Simulation summary

When Cu4PbCa3As4F4 [I4mm] is calculated with DFT-HSE06 (remark: doubtful: the cell and its end members may not have kept one structure), the enthalpy of mixing ΔH_mix from the P4/nmm end members CaCuAsF and PbCuAsF is -7.137 meV atom⁻¹.